orthorhombic ZnCd2Se3 in Cmc21, temperature: 900, bands: hse06, carriers: electrons, doping: 19
functional: r2SCAN's bands fitted to HSE06's (with spin-orbit coupling)
energy gap E_g of the band structure used, at the HSE06+SOC level: 1.69 eV